Calculated properties

| crystal | case | functional | remark | solution energy of niobium for host + monoclinic NbON → Nb-doped host + monoclinic ZrO2 [eV per Nb] | magnitude of the change in the vacuum-level step ΔE_vac due to doping [eV] |
|---|---|---|---|---|---|
| slab model of the monoclinic ZrO2 (001) surface (P21/c, free-standing, 6 cation layers) | 2×1 cell, bare, doped with 1 Nb for Zr and 1 N for O per 54 Å² cell, dopants in the middle layers | r2SCAN on r2SCAN+rVV10 geometries | not checked against measurements | 0.520 | 0.17 |